formula & space group & system & functional & remark & result \\
\hline
Sr$_{2}$TaN$_{3}$ (001) & C2/c, #15 & thickness t = 18.7 Å & DFT (r2SCAN) & - & specific surface energy 1.0 J/m² \\
Nb$_{4}$AlC$_{2}$P (11$\bar{2}$0) & P$\bar{6}$m2, #187 & thickness t = 6.4 Å & DFT-LDA & doubtful: it includes the strain energy of another functional's geometry & specific surface energy 3.0 J/m² \\
NbVO5 & Pnma & S substituting for O (site 4 of 4), 1 in 20 & HISS & - & theoretical maximum bandgap in the neighbourhood of the Fermi energy 2.719 eV; theoretical highest occupied to lowest unoccupied eigenvalue gap 2.719 eV \\
Cu$_{4}$ZnAl$_{3}$ & Pmma, #51 & neutral zinc-on-copper antisite (site 2 of 2), 32 atoms per supercell, pure elements as reference & r2SCAN+D3(BJ)-ATM & - & formation energy E$_{f}$ 0.8 eV \\
C14 TiCr$_{2}$ (10$\bar{1}$0) & - & thickness t = 4.2 Å & hybrid DFT (HSE06) & - & theoretical band-gap energy 0.0 eV \\
MgGa5 & C2/m & - & DFT (PBEsol) & - & lowest ω$_{opt}$(Γ) (< 0 if imaginary) 58.94 1/cm \\
TiMo$_{3}$S$_{2}$Te$_{6}$ & P3m1, #156 & substitutional bismuth on the tellurium site (site 1 of 6), on 1 of 24 sublattice sites & hybrid DFT (HSE06) & - & DOS near E$_{F}$ (about ±0.4 eV) 0.180 states/eV per atom \\
CdI$_{2}$ & - & neutral iodine monovacancy in a sheet, 36 atoms/cell & hybrid DFT (HSE06) & - & workfunction 3.7 eV \\